Calculated properties

r2SCAN gives ULa6O12 [R-3] a density of 6.62 g/cm³, a formation energy ΔE_cp relative to the most competing phases of -54 meV/atom and a cohesive energy per atom of 7.06 eV atom⁻¹.
r2SCAN predicts that W3Y2Rb2O13 [C2/c] has an E_form of -2.71 eV atom⁻¹.
r2SCAN gives Ca6La6O27B8 [P-62m] a net magnetization of 0.00 μB/atom.
BEEF-vdW predicts that InPbI3 [Cmcm] has a net magnetization of 0.00 μB/atom.